DFT results

## Zn₃Ag (Cmmm)
PBEsol results
mean atomic volume: 14.6 Å3/atom

## Mn4PtNi (Cmmm)
PBEsol results
remark: doubtful
lowest q = 0 optical phonon frequency ν_opt (minus sign if imaginary): 140.5 cm-1

## InMnP (P4/nmm), using the MgMnP cell parameters
r2SCAN results
remark: without LO-TO splitting
highest phonon wavenumber at q = 0 (without LO–TO splitting): 430 cm-1

## Ti₃Mg₂ (R3̄m), (0001) plane strained biaxially by -1.6%
r2SCAN-L results
net magnetization: 0.40 μB/atom